compound  symmetry  case  method  remark  result
PtPd8(001) slab  I4/mmm  7.8 Å film  optB88-vdW  doubtful: it includes the strain energy of another functional's geometry  E_surf 1.85 J/m²
WMoRh2Co4  Amm2  neutral Rh-on-W antisite, 32-atom cell  r2SCAN  -  D(E) averaged from about 0.4 eV below to about 0.4 eV above EF 0.723 states/eV per atom; spin polarisation of the electronic states near the Fermi level -7.56 %; total spin moment per cell 18.85 μ_B; maximum local spin moment 1.553 μ_B